Calculated properties

[r2SCAN meta-GGA] Mo5Ni4 (I4/mmm), +1% uniaxial strain along [110]: V/N = 13.3 A^3/atom
[vdW-DF-cx] NbRu2Zn (Fm-3m): V/N = 14.4 A^3/atom